Simulation summary

| Formula | Case | Functional | Remark | Result |
|---|---|---|---|---|
| transition state of the gas-phase abstraction Ru(cymene)(tmm) + H → Ru(cyclo[C(CH(CH3)2)CHCHC(CH2)CHCH])(tmm) + H2 | doublet path; cymene: p-cymene, tmm: trimethylenemethane | ωB97X-D3(BJ) | - | length of the C-H bond being cleaved 1.31 Å; Mayer bond order of the breaking C–H bond 0.53; H–H bond-forming distance 0.98 Å; forming H···H Mayer bond order 0.46 |
| lone Pt adatom on H/Si(111) with every first-layer Si atom bearing one H | including reactions with the surface | rev-vdW-DF2 | the same calculation in r2SCAN+rVV10 missed its lab check; it reacts with the surface, and a lower structure may well be missing; the program warned about an electronic state | binding energy relative to the free atom (positive = bound) 4.48 eV |
| the reaction N2H4* → NH2NH* + H* on N/Ti-terminated TiN(100) | - | harmonic transition-state theory on rev-vdW-DF2 | this method missed its lab check on barriers | log₁₀ of the forward rate constant kf (s⁻¹) at 200 °C 6.4; log₁₀ of the forward rate constant kf (s⁻¹) at 300 °C 7.4; log₁₀ of the forward rate constant kf (s⁻¹) at 400 °C 8.2; log10 of the reverse rate constant in s⁻¹ at 300 °C, per site at unit coverages 8.8; log10 of the reaction probability per gas-surface collision at 300 °C -0.8 |
| cluster of 3 In atoms on Mo(110) | best structure from the search, no reaction with the substrate | DFT-PBEsol | the same calculation in r2SCAN+rVV10 missed its lab check | binding energy per atom relative to isolated adatoms (positive = bound) 0.17 eV; ΔE for detaching one adatom to infinite separation on the surface 0.25 eV; cluster binding energy per atom with respect to atoms in vacuum (> 0 if bound) 3.51 eV |
| the aqueous cleavage of the Si-N bond of Si(NH2)3-N(SiH3)2 (a cluster model of silicon nitride) by water (helped by H2PO4⁻) | 3 further explicit waters, etchant at 1 mol/L, associative path | PBE0-D3(BJ)/SMD//B3LYP-D4 | this method missed its lab check | ΔG of the reactant complex vs. separated reactants (25 °C) 10.9 kJ/mol; ΔG_TS1 relative to the sum of the isolated reactants (Si–O bond making, T = 25 °C) 46.0 kJ/mol; free-energy difference at 25 °C (first intermediate, an adduct, minus separated reactants) 8.3 kJ/mol; Gibbs free energy of the second intermediate (adduct) relative to the separated reactants at 25 °C -4.8 kJ/mol; ΔG‡ for H transfer via TS3 measured from the separated reactants at 25 °C 20.9 kJ/mol; G_rel of the 3rd intermediate (adduct, T = 25 °C, zero at isolated reactants) 21.0 kJ/mol |
| amorphous WO3 surface bearing 4.1 OH groups per square nanometer, a model of the native oxide on W metal | full inhibitor layer of bis(dimethylamino)dimethylsilane (bound by SiMe2(NMe2)2 + 2 H* → SiC4H13N* + C2H7N), surface cell area 1.46 nm², 2.0 molecules nm⁻² | r2SCAN+rVV10 | one patch of a glass that a learned potential made; the first product reacted further | diameter of the largest gap after removing the most weakly bound molecule 6.4 Å; fraction of the surface shadowed by the molecules' van der Waals spheres 0.79; diameter of the widest gap between adsorbed molecules 2.8 Å; mean vertical distance from the surface to the molecules' topmost atoms 3.1 Å |
| non-polar Pbcn phase of HfO2 with 3.12% of the cations replaced by Sc and 3.12% by Ta | zero stress, one Hf30ScTaO64 special quasirandom structure (SQS) | HSE06 on r2SCAN+rVV10 geometries | not checked against measurements | offset of the highest occupied level from that of the polar Pca2_1 phase, aligned at the anions -0.38 eV; E_CBM − E_CBM(polar Pca21 phase), aligned at the anions 0.22 eV |
| gaseous AlMe2(NMe3) | name: dimethyl(trimethylamine)aluminium | ωB97X-D3(BJ) | - | Hirshfeld charge on Al 0.19 e; net Hirshfeld charge of each methyl (CH3) ligand -0.25 e; Hirshfeld charge on the trimethylamine ligand 0.30 e; Al Hirshfeld spin population 0.74; Hirshfeld spin population per CH3 ligand 0.07; Hirshfeld spin population on the trimethylamine ligand 0.11 |